With MACE-MPA-0 (machine-learned potential), we obtain for ordered W0.25Mo0.75N in P-6m2 an elastic tensor component C44 of 195.0 GPa. With PBE, we obtain for zinc-blende InP in F-43m (+2% biaxial strain in the (001) plane) an E_strain of 5.357 meV per atom and a mean in-plane stress σ_∥ (positive = tensile) of 1.584 GPa.